{"compound": "Rb2CaBrCl3", "space_group": "Immm", "method": "r2SCAN+rVV10 shifted to the HSE06 gap", "refractive index at 589 nm (along a)": 1.61, "refractive index at 589 nm (along b)": 1.62, "refractive index at 589 nm (along c)": 1.61}
{"compound": "Sr3ScIrO6 (strontium scandium iridium oxide)", "space_group": "No. 167", "method": "r2SCAN meta-GGA", "gap slope with pressure [meV/GPa]": 11.8, "computed gap slope with log volume [eV]": -1.48, "computed least direct gap slope with log volume [eV]": -1.48, "hydrostatic bulk modulus [GPa]": 125}